DFT-r2SCAN run on polar orthorhombic (Pca21) Hf0.5Zr0.5O2 with Ce on 12.5% of the cation sites, (111) film at +2% biaxial strain, one quasi-random Hf14Zr14Ce4O64 cell, single domain, axis 1 the long one and 3 along the polarization as counted from fluorite (remark: not checked against measurements) finished: substrate-clamped piezoelectric constant d33,f in the out-of-plane direction = -1.86 pm/V
DFT (LDA) run on magnesium- and hafnium-codoped wurtzite AlN, with 16.7% and 16.7% of cation sites occupied, respectively, (0001) thin film under -3% biaxial strain, one quasirandom Al₃₂Mg₈Hf₈N₄₈ supercell, monodomain state (remark: the same calculation in r2SCAN+rVV10 missed its lab check) finished: substrate-clamped piezoelectric constant d33,f in the out-of-plane direction = 5.57 pm/V
DFT (LDA) run on wurtzite Al₀.₇₅Sc₀.₂₅N alloyed with Ga at 16.7% of the cation sites, (0001) thin film under +2% biaxial strain, one quasirandom Al₂₈Sc₁₂Ga₈N₄₈ supercell, monodomain state (remark: the same calculation in r2SCAN+rVV10 missed its lab check) finished: substrate-clamped piezoelectric constant d33,f in the out-of-plane direction = 14.52 pm/V
DFT (LDA) run on wurtzite AlN with Lu on 33.3% of the cation sites, (0001) film at -1% biaxial strain, one quasi-random Al32Lu16N48 cell, single domain (remark: the same calculation in r2SCAN+rVV10 missed its lab check) finished: substrate-clamped piezoelectric constant d33,f in the out-of-plane direction = 8.52 pm/V